DFT results

Q: What does LAK on r2SCAN geometries give for a Zn atom (neighbours O at 1.97, 1.98, 2.03 and 2.11 Å; nearest metal Zn at 2.90 Å; 3.22 Å from the defect) at interstitial H (charge 0; as H on metal; nearest metals Zn at 1.8 Å, Zn at 1.8 Å, In at 3.0 Å, In at 3.1 Å and Zn at 3.2 Å) in amorphous indium-zinc oxide (1:2 In:Zn) (remark: a learned potential made the glass; the structure isn't a minimum in HSE06; this form is never the stable one in HSE06)?
A: The atomic s spin population ρs in the PAW sphere is -0.002 electrons, the on-site p spin magnetisation within the PAW radius is -0.002 electrons and the d contribution to the atomic spin moment inside the PAW sphere is 0.004 electrons.